At the r2SCAN on r2SCAN+rVV10 geometries level, a free-standing (011) film of 8 cation layers cut from polar orthorhombic (Pca21) HfO2 (polar axis c, bare, faces named by its polarization as cut) (remark: not checked against measurements) shows a parent bulk phase energy with the monoclinic (P21/c) bulk set to zero of 61.7 meV per cation.
At the PBEsol (partly with r2SCAN force constants) + T-matrix level, a substitutional vanadium impurity at the carbon site in beta-SiC (q = +3, V displaced from the lattice site on relaxation, similar to a vacancy–interstitial complex) (remark: not checked against measurements; the defect's scattering is probably a little low; a weak resonance can come from the cell's size) shows a phonon-scattering resonance frequency f_res of 4.0 THz.
At the r2SCAN+rVV10 level, the band of the Si-H stretch of SiH bonded to three Si (3 modes per cell) at the reacting site before the step Cl* + H* → HCl(g) (at two bonded surface atoms (Si-Cl and Si-H)) on otherwise hydrogen-terminated Si(110) surface (supercell cross-section 1.3 nm²) shows an average length of the stretching bonds of 1.492 Å and a Cartesian IFC between the bonded atoms in the bond direction of 16.1 eV/Å².
According to rev-vdW-DF2, EtCp adsorbed on Al/Co-terminated CoAl(110) has a smallest bond length between C of the adsorbate and Co of the surface of 2.05 Å, a smallest bond length between C of the adsorbate and Al of the surface of 2.38 Å and a max. C-C bond length (adsorbate) of 1.53 Å.
At the DD-PBE0 level, substitutional Cl at the O site in amorphous InGaZnO4 (site: O, original neighbors: In 2.06 Å, Zn 2.16 Å, In 2.21 Å, In 2.24 Å) (remark: a learned potential made the glass; not checked against measurements; one site in one model; the ion has left its site, so it's more like an interstitial near a neutral vacancy; includes a lasting rearrangement of the glass) shows a charge-state transition level (1+/1-) under the CBM of -0.02 eV.
At the PBEsol level, wurtzite AlN co-doped with Ca (4.17% of cation sites) and Ta (2.08% of cation sites) (zero stress, one Al45Ca2TaN48 special quasirandom structure (SQS), single-domain) (remark: not checked against measurements) shows a 33 component of the piezoelectric stress tensor e of 1.68 C m⁻², a 31 component of the piezoelectric stress tensor e of -0.64 C m⁻², a 15 component of the piezoelectric stress tensor e of -0.35 C m⁻² and a substrate-clamped piezoelectric coefficient (e31,f) of -1.25 C m⁻².
According to r2SCAN+rVV10, the 180° domain wall on (10-10) in wurtzite Al0.917B0.083N (the zigzag inversion boundary IDB*, one random arrangement of 216 sites) has an a-axis lattice constant of the single-domain state of 3.061 Å and a monodomain lattice parameter c of 4.909 Å.
At the ωB97M-V//ωB97X-D3(BJ) level, the gas-phase dissociation GaMe2(StBu) → GaMe(StBu) + CH3 (remark: not checked against measurements) shows an energy required to break the bond at T = 0 K of 3.16 eV.